With r²SCAN+rVV10, we obtain for Sc2SeTe2 (R-3m) (sheared by +0.75% between the [1-100] and [11-20] axes) a strain-induced change in total energy of 0.163 meV/atom and a tangential stress of 0.254 GPa.

Calculations on InB3P4 (Cm) with MACE-MPA-0 (machine-learned potential) yield a Debye temperature from elastic constants of 502.4 K.

Calculations on MgCu5 (Cmmm) with GGA-PBEsol yield an E_form of -0.02 eV per atom.

With r²SCAN, we obtain for hexagonal delafossite CuScO2 (under uniaxial strain of +1% in the [0001] direction) a strain-induced change in total energy of 1.255 meV/atom and an applied uniaxial stress (σ > 0 for tension) of 3.180 GPa.